| compound | symmetry | case | theory | remark | result |
|---|---|---|---|---|---|
| scheelite-type BaMoO4 | I41/a | at 3 GPa | DFT (LDA) | doubtful | hole mass (harmonic mean over directions) 2.652 m_e |
| Ni2 Sn2 Ti1 Zr1 | P-4m2 | - | DFT-PBEsol | - | hole mass (harmonic mean over directions) 0.769 m_e; shear modulus (Hill average) 75.76 GPa; Young's modulus (Hill average) 191.5 GPa; highest zone-centre vibration of the computed cell 258.2 cm⁻¹; energy of mixing from TiNiSn and ZrNiSn in the F-43m structure 17.67 meV/atom; Poisson's ratio (Hill average) 0.264 |